First-principles data

Within DFT (PBE), KAs<sub>4</sub>O<sub>6</sub>I (P6/mmm) ((0001) plane strained biaxially by +1%) is found to have an ε<sub>zz</sub> (z normal to the (0001) plane) of -0.647 %.
Within DFT (PBEsol), ordered In<sub>0.5</sub>Ga<sub>0.25</sub>Al<sub>0.25</sub>N (P3m1) ((0001) plane strained biaxially by +0.5%) is found to have an ε<sub>zz</sub> (z normal to the (0001) plane) of -0.320 %.